DFT results

## Cs1 Li1 O2 Zn1 (P3m1)
MACE-MPA-0 (machine-learned potential) results
compression modulus: 59 GPa

## Ta3NbW2Mo2 (I4mm)
MACE-MPA-0 (machine-learned potential) results
compression modulus: 279 GPa

## I3 Mg3 P1 (Pm)
PET-MAD-S 1.6+D3(BJ) (machine-learned potential) results
compression modulus: 22 GPa

## Al1 La2 N1 Sr1 (P4/mmm)
GGA-PBEsol results
compression modulus: 61 GPa

## Al2 As6 Ga5 N1 (R3m)
GGA-PBEsol results
compression modulus: 74 GPa

## Al1 In1 Y4 (P-6m2)
HSE results
compression modulus: 57 GPa

## Pt5 Sn1 (P-62m)
HSE results
compression modulus: 238 GPa

## La4 Se3 Sn1 (I4/mmm)
GGA-PBEsol results
compression modulus: 68 GPa

## YNi4In (F-43m)
HSE results
compression modulus: 141 GPa

## Ag1 Ga1 Hf4 (I422)
GGA-PBEsol results
compression modulus: 126 GPa

## Au1 P1 S1 Se1 (P1)
PET-OMAD-S+D3(BJ) (machine-learned potential) results
compression modulus: 37 GPa

## InAlGaAs2Sb (Cm)
GGA-PBEsol results
compression modulus: 57 GPa